First-principles data

DFT (r2SCAN) run on Ga₂Ag₇Au₂ (C2/m, #12), (010) face, 8.0 Å film (remark: doubtful) finished: near-Fermi-level density of states (DOS, window half-width ≈ 0.2 eV) = 0.342 states/eV per atom
r2SCAN+rVV10 run on MgRhNiIn (F-43m), (110) surface, 4.4 Å film finished: near-Fermi-level density of states (DOS, window half-width ≈ 0.2 eV) = 0.593 states/eV per atom
WC run on Hf2Au3Cu, (110) film, about 7 Å thick, with Ag for the outermost Au finished: near-Fermi-level density of states (DOS, window half-width ≈ 0.2 eV) = 0.733 states/eV per atom
WC run on Sn₇In₆ (R-3m, #166), (10-11) face, 10.9 Å film finished: near-Fermi-level density of states (DOS, window half-width ≈ 0.2 eV) = 0.529 states/eV per atom